- GdNi7O12 (space group Im-3): r²SCAN+U wavelength of the reflectance dip 560 nm, reflectance at the dip minimum 24 %
- CaRu2As2 (space group I4/mmm): DFT-r2SCAN reflectivity (450 nm) 45 %, reflectivity (550 nm) 46 %, reflectivity (633 nm) 47 %, reflectivity (650 nm) 47 %
- MgSnF4 (space group Cmc2_1): DFT-r2SCAN electron DOS effective mass 1.3 mₑ, effective conduction band density of states (300 K) 3.6e+19 cm^-3, energy distance from the lowest conduction band to the next 0.00 eV, effective hole mass 4.9 mₑ, m*_DOS,h 14 mₑ, valence band effective density of states Nv at 300 K 1.3e+21 cm^-3
- Nb2GeSiSb2 (space group P-4m2): DFT-r2SCAN plasma energy ħω_p 2.24 eV, RMS Fermi velocity 4.55 ×10⁵ m/s, ρ·λ 47.8 ×10⁻¹⁶ Ω m², minimum unscreened plasma frequency 2.14 eV, largest principal plasma frequency 2.28 eV, best-axis ρλ 44.1 ×10⁻¹⁶ Ω m²
- CaY2SnO6 (space group R-3): DFT-r2SCAN electric field gradient (EFG) Vzz at tin nuclei -4.95 ×10²¹ V/m², EFG asymmetry parameter η at the Sn site 0.00, electric field gradient (EFG) Vzz at oxygen nuclei 4.67 ×10²¹ V/m², EFG asymmetry parameter η at the O site 0.53, O quadrupolar coupling magnitude 2.89 MHz, frequency of the uppermost O NQR line 0.825 MHz
- BaPd2As2 (space group P4/mmm): DFT-r2SCAN mean Bader atomic volume of barium 26.2 Å3, mean Bader atomic volume of palladium 20.3 Å3, mean Bader atomic volume of arsenic 22.3 Å3
- Li6PdH8 (space group Fm-3m): DFT-HSE06 size of the largest magnetic moment inside any palladium atomic sphere 0.57 Bohr magnetons
- ZrTi5 (space group C2/c): DFT-r2SCAN bulk modulus B 101 GPa
- Sc4ZrZn (space group P4/mmm): DFT-r2SCAN Zn quadrupolar coupling magnitude 0.285 MHz, frequency of the uppermost Zn NQR line 0.086 MHz
- Cu5SnP (space group P4/mmm): DFT-r2SCAN colour parameter L* 72, colour parameter a* -1, b* -2, chroma in the CIE L*a*b* colour space 2
- Rb2GeTe2Se (space group C2/m): r²SCAN+rVV10 volume per atom 38 Å³/atom
- ZrCuAl2 (space group R-3m): DFT-r2SCAN mean Bader atomic volume of zirconium 16.6 Å3, mean Bader atomic volume of copper 20.5 Å3, mean Bader atomic volume of aluminum 13.5 Å3
- Cs2ZnF4 (space group I4/mmm): DFT-r2SCAN electric field gradient (EFG) Vzz at cesium nuclei 1.79 ×10²¹ V/m², EFG asymmetry parameter η at the Cs site 0.00, Cs quadrupolar coupling magnitude 0.148 MHz, frequency of the uppermost Cs NQR line 0.032 MHz, electric field gradient (EFG) Vzz at zinc nuclei -5.64 ×10²¹ V/m², EFG asymmetry parameter η at the Zn site 0.00
- Sn4SbTeSe2 (space group P2/m), 121Sb Mössbauer spectrum: r²SCAN+rVV10 Sb isomer shift relative to InSb -0.32 mm/s, eQV_zz(Sb) -1.54 mm/s, electric field gradient (EFG) Vzz at antimony nuclei 3.52 ×10²¹ V/m², EFG asymmetry parameter η at the Sb site 0.03
- K2ZrSnTe4 (space group P2/m): r²SCAN+rVV10 nearest-neighbour bond length d(Zr–Te) 2.91 Å, nearest-neighbour bond length d(Sn–Te) 3.11 Å, nearest-neighbour bond length d(K–Te) 3.40 Å
- ordered Sr3Sb1.5As0.5 (space group P2_1/c): r²SCAN+rVV10 shifted to the HSE06 gap long-wavelength refractive index 2.79, ε∞ 7.76, optical constant n at 589 nm 3.70, long-wavelength birefringence 0.066, double refraction for 589 nm light 0.387, absorption threshold for vertical transitions at α = 1 μm⁻¹ 1.56 eV